Sr-site-substituted SrTiO$_{3}$ in the perovskite structure (4 Ca per 8 f.u.), one quasi-random cell, (001) film clamped to the lattice of LaNiO3, space group Pm, pseudocubic axes a ≤ b / LDA (remark: the same calculation in r2SCAN+rVV10 missed its lab check; the perovskite cell's tilts and polarity may come from its cation order; for one orientation of the dopants; the cell is polar, so this may be a frozen ferroelectric's response; r2SCAN+rVV10 missed a lab check of how strain shifts anatase's soft mode; omits the quantum motion that keeps real SrTiO3 non-polar) / soft-mode frequency ω$_{s}$ in the a direction 105 1/cm / soft-mode wavenumber along b 97 1/cm / soft-mode wavenumber along c 118 1/cm / relative contribution of the soft mode to the lattice dielectric constant along a 0.10 / relative weight of the soft mode in the phonon part of the permittivity (E ∥ b) 0.16 / relative contribution of the soft mode to the lattice dielectric constant along c 0.17
periodic stack of TiO$_{2}$ and SnO$_{2}$ (001) layers sharing one rutile lattice, sublayers of 2 and 2 cation planes, stress-free P$\bar{4}$21m structure, axes as in undistorted rutile, ordered a ≤ b / LDA (remark: the same calculation in r2SCAN+rVV10 missed its lab check; undoped rutile TiO2 comes out much too soft) / soft-mode frequency ω$_{s}$ in the a direction 102 1/cm / soft-mode wavenumber along b 102 1/cm / soft-mode wavenumber along c 348 1/cm / relative contribution of the soft mode to the lattice dielectric constant along a 0.46 / relative weight of the soft mode in the phonon part of the permittivity (E ∥ b) 0.46 / relative contribution of the soft mode to the lattice dielectric constant along c 0.27
perovskite-phase SrTiO$_{3}$ with 2 lanthanum substituted for strontium and 1 strontium vacancy for every 4 formula units, lowest arrangement found, stress-free, space group Amm2, pseudocubic axes a ≤ b ≤ c / r2SCAN+rVV10 (remark: this method missed its lab check; the cell is polar, so this may be a frozen ferroelectric's response; omits the quantum motion that keeps real SrTiO3 non-polar) / soft-mode frequency ω$_{s}$ in the a direction 31 1/cm / soft-mode wavenumber along b 75 1/cm / soft-mode wavenumber along c 54 1/cm / relative contribution of the soft mode to the lattice dielectric constant along a 0.57 / relative weight of the soft mode in the phonon part of the permittivity (E ∥ b) 0.15 / relative contribution of the soft mode to the lattice dielectric constant along c 0.19
8-formula-unit anatase TiO$_{2}$ cell containing 1 substitutional Nd_Ti and 1 interstitial H_i, energetically preferred among sampled configurations, mechanically free, P1 structure, axes a ≤ b of the anatase parent cell / r2SCAN+rVV10 (remark: this method missed its lab check; the cell is polar, so this may be a frozen ferroelectric's response) / soft-mode frequency ω$_{s}$ in the a direction 102 1/cm / soft-mode wavenumber along b 272 1/cm / soft-mode wavenumber along c 260 1/cm / relative contribution of the soft mode to the lattice dielectric constant along a 0.39 / relative weight of the soft mode in the phonon part of the permittivity (E ∥ b) 0.32 / relative contribution of the soft mode to the lattice dielectric constant along c 0.20
perovskite SrTiO3 with 2 Gd for Sr and 1 Sr vacancy in 4 formula units, lowest arrangement found, stress-free, space group Pm, pseudocubic axes a ≤ b ≤ c / r2SCAN+rVV10 (remark: this method missed its lab check; the cell is polar, so this may be a frozen ferroelectric's response; omits the quantum motion that keeps real SrTiO3 non-polar) / soft-mode frequency ω$_{s}$ in the a direction 156 1/cm / soft-mode wavenumber along b 182 1/cm / soft-mode wavenumber along c 129 1/cm / relative contribution of the soft mode to the lattice dielectric constant along a 0.15 / relative weight of the soft mode in the phonon part of the permittivity (E ∥ b) 0.14 / relative contribution of the soft mode to the lattice dielectric constant along c 0.43
perovskite CaTiO3 with 1 Al for Ti and 1 interstitial H in 8 formula units, lowest arrangement found, stress-free, space group P1, pseudocubic axes a ≤ b ≤ c / PBEsol (remark: the same calculation in r2SCAN+rVV10 missed its lab check; the cell is polar, so this may be a frozen ferroelectric's response) / soft-mode frequency ω$_{s}$ in the a direction 117 1/cm / soft-mode wavenumber along b 60 1/cm / soft-mode wavenumber along c 60 1/cm / relative contribution of the soft mode to the lattice dielectric constant along a 0.18 / relative weight of the soft mode in the phonon part of the permittivity (E ∥ b) 0.47 / relative contribution of the soft mode to the lattice dielectric constant along c 0.27
Sr-alloyed rock-salt MgO containing 4 Sr in place of Mg per 16 formula units, one quasirandom supercell, relaxed to zero stress, Cm, pseudocubic axes chosen so that a ≤ b ≤ c / PBEsol (remark: the same calculation in r2SCAN+rVV10 missed its lab check; the cell is polar, so this may be a frozen ferroelectric's response; its symmetry isn't settled) / soft-mode frequency ω$_{s}$ in the a direction 20 1/cm / soft-mode wavenumber along b 20 1/cm / soft-mode wavenumber along c 96 1/cm / relative contribution of the soft mode to the lattice dielectric constant along a 0.89 / relative weight of the soft mode in the phonon part of the permittivity (E ∥ b) 0.89 / relative contribution of the soft mode to the lattice dielectric constant along c 0.35
Ruddlesden-Popper Ca3Zr2O7, (001) film at 0% biaxial strain, space group Cmc21, the ideal Ruddlesden-Popper cell's axes a ≤ b / PBEsol (remark: the same calculation in r2SCAN+rVV10 missed its lab check; r2SCAN+rVV10 missed a lab check of how strain shifts anatase's soft mode) / soft-mode frequency ω$_{s}$ in the a direction 94 1/cm / soft-mode wavenumber along b 94 1/cm / soft-mode wavenumber along c 87 1/cm / relative contribution of the soft mode to the lattice dielectric constant along a 0.11 / relative weight of the soft mode in the phonon part of the permittivity (E ∥ b) 0.11 / relative contribution of the soft mode to the lattice dielectric constant along c 0.28
Sr-site-substituted SrHfO$_{3}$ in the perovskite structure (4 Ba per 8 f.u.), one SQS supercell at zero stress, Pmm2 symmetry, a$_{pc}$ ≤ b$_{pc}$ ≤ c$_{pc}$ / LDA (remark: the same calculation in r2SCAN+rVV10 missed its lab check) / soft-mode frequency ω$_{s}$ in the a direction 35 1/cm / soft-mode wavenumber along b 69 1/cm / soft-mode wavenumber along c 212 1/cm / relative contribution of the soft mode to the lattice dielectric constant along a 0.17 / relative weight of the soft mode in the phonon part of the permittivity (E ∥ b) 0.13 / relative contribution of the soft mode to the lattice dielectric constant along c 0.42
rutile-type TiO$_{2}$ with 2 substitutional Al on the Ti sublattice and 1 vacancy on the O sublattice per 8-formula-unit cell, lowest-energy configuration found, (100) film under -2% biaxial strain, space group P1, ideal rutile axes / r2SCAN+rVV10 (remark: this method missed its lab check; r2SCAN+rVV10 missed a lab check of how strain shifts anatase's soft mode; undoped rutile TiO2 comes out much too soft) / soft-mode frequency ω$_{s}$ in the a direction 270 1/cm / soft-mode wavenumber along b 270 1/cm / soft-mode wavenumber along c 169 1/cm / relative contribution of the soft mode to the lattice dielectric constant along a 0.16 / relative weight of the soft mode in the phonon part of the permittivity (E ∥ b) 0.12 / relative contribution of the soft mode to the lattice dielectric constant along c 0.46
Ti-site-substituted CaTiO$_{3}$ in the perovskite structure (2 Sn per 8 f.u.), single SQS, zero stress, space group P21, pseudocubic axes with a ≤ b ≤ c / LDA (remark: the same calculation in r2SCAN+rVV10 missed its lab check; the cell is polar, so this may be a frozen ferroelectric's response) / soft-mode frequency ω$_{s}$ in the a direction 42 1/cm / soft-mode wavenumber along b 72 1/cm / soft-mode wavenumber along c 72 1/cm / relative contribution of the soft mode to the lattice dielectric constant along a 0.52 / relative weight of the soft mode in the phonon part of the permittivity (E ∥ b) 0.69 / relative contribution of the soft mode to the lattice dielectric constant along c 0.26
perovskite modification of BaZrO$_{3}$, film orientation: (001), biaxial strain: -3%, SG: I4/mcm, axes: pseudocubic, a ≤ b / r2SCAN+rVV10 (remark: this method missed its lab check; r2SCAN+rVV10 missed a lab check of how strain shifts anatase's soft mode) / soft-mode frequency ω$_{s}$ in the a direction 145 1/cm / soft-mode wavenumber along b 145 1/cm / soft-mode wavenumber along c 140 1/cm / relative contribution of the soft mode to the lattice dielectric constant along a 0.24 / relative weight of the soft mode in the phonon part of the permittivity (E ∥ b) 0.24 / relative contribution of the soft mode to the lattice dielectric constant along c 0.96
perovskite SrTiO$_{3}$/CaTiO$_{3}$ (111) superlattice, cation planes per layer: 3 and 1 alternating, stress: 0, space group: P1, axes: pseudocubic, a ≤ b ≤ c / r2SCAN+rVV10 (remark: this method missed its lab check; functionals disagree on how polar it is; the cell is polar, so this may be a frozen ferroelectric's response; omits the quantum motion that keeps real SrTiO3 non-polar) / soft-mode frequency ω$_{s}$ in the a direction 45 1/cm / soft-mode wavenumber along b 45 1/cm / soft-mode wavenumber along c 42 1/cm / relative contribution of the soft mode to the lattice dielectric constant along a 0.20 / relative weight of the soft mode in the phonon part of the permittivity (E ∥ b) 0.22 / relative contribution of the soft mode to the lattice dielectric constant along c 0.34
TiO$_{2}$ in the rutile structure with Mg on 1 of the Ti sites and F on 2 of the O sites in 8 formula units, most stable configuration found, fully relaxed, C2/m symmetry, ideal rutile axes, a ≤ b / PBEsol (remark: the same calculation in r2SCAN+rVV10 missed its lab check; undoped rutile TiO2 comes out much too soft) / soft-mode frequency ω$_{s}$ in the a direction 45 1/cm / soft-mode wavenumber along b 45 1/cm / soft-mode wavenumber along c 87 1/cm / relative contribution of the soft mode to the lattice dielectric constant along a 0.82 / relative weight of the soft mode in the phonon part of the permittivity (E ∥ b) 0.82 / relative contribution of the soft mode to the lattice dielectric constant along c 0.16
zirconium-alloyed rutile TiO$_{2}$ containing 4 Zr in place of Ti per 8 formula units, single quasi-random cell, stress σ = 0, SG P1, a ≤ b (ideal rutile axes) / PBEsol (remark: the same calculation in r2SCAN+rVV10 missed its lab check; the cell is polar, so this may be a frozen ferroelectric's response; undoped rutile TiO2 comes out much too soft) / soft-mode frequency ω$_{s}$ in the a direction 52 1/cm / soft-mode wavenumber along b 52 1/cm / soft-mode wavenumber along c 70 1/cm / relative contribution of the soft mode to the lattice dielectric constant along a 0.50 / relative weight of the soft mode in the phonon part of the permittivity (E ∥ b) 0.44 / relative contribution of the soft mode to the lattice dielectric constant along c 0.49
Ruddlesden-Popper phase Sr$_{2}$TiO$_{4}$ with 1 Ca substituted for Sr in a cell of 4 formula units, stress-free, space group Cm, the ideal Ruddlesden-Popper cell's axes a ≤ b / LDA (remark: the same calculation in r2SCAN+rVV10 missed its lab check; the cell is polar, so this may be a frozen ferroelectric's response) / soft-mode frequency ω$_{s}$ in the a direction 143 1/cm / soft-mode wavenumber along b 148 1/cm / soft-mode wavenumber along c 228 1/cm / relative contribution of the soft mode to the lattice dielectric constant along a 0.14 / relative weight of the soft mode in the phonon part of the permittivity (E ∥ b) 0.30 / relative contribution of the soft mode to the lattice dielectric constant along c 0.21